Computed values

Calculations on Ba2LaGaTe3Se2 (Ima2) with r2SCAN yield a cell volume per atom of 33.1 Å³/atom. Calculations on SiNOF5 (P1, triclinic) with the Bethe-Salpeter equation for an X-ray absorption spectrum (on r2SCAN's bands) yield a BSE absorption cross-section at the first O K-edge peak of 8.11 Mb. Calculations on Hf2Te3 (R3m, rhombohedral) with r2SCAN+rVV10 yield a formation energy per atom of -0.83 eV atom⁻¹. With PBEsol, we obtain for Bi4Ba3O12 (Im-3, cubic) a calculated bandgap of 0.00 eV. With HSE06, we obtain for Ir2Ni (Pnma, orthorhombic) (remark: the magnetic order is undecided) a magnetic moment per atom of 0.58 μ_B/atom. Calculations on Cd4TeS3 (P3m1, trigonal) with G0W0 with spin-orbit coupling yield a calculated bandgap of 0.77 eV. With r2SCAN+U, we obtain for CoBeCuO3 (R3m, rhombohedral) (temperature: 300) a lattice thermal conductivity along the most conductive direction at room temperature (BTE, r2SCAN+U) of 115.15 W/(m K), an orientation-averaged κ_ph at room temperature with all elements monoisotopic (Boltzmann transport, r2SCAN with a Hubbard U correction) of 103.40 W/(m K), a four-phonon contribution to the total scattering rate of heat-carrying phonons at room temperature (BTE, r2SCAN+U) of 10.1 %, a phonon mean free path at 50% cumulative lattice thermal conductivity at room temperature (BTE, r2SCAN+U) of 104.8 nm, a BTE-calculated LTC along the a axis at room temperature using r2SCAN+U of 115.15 W/(m K) and a κ_lat,b (300 K, BTE, r²SCAN+U) of 115.15 W/(m K). With r2SCAN, we obtain for Zr2Hf2HgSr3O12 (P1, triclinic) a clamped-ion permittivity ε_∞ computed with the r2SCAN functional of 4.56.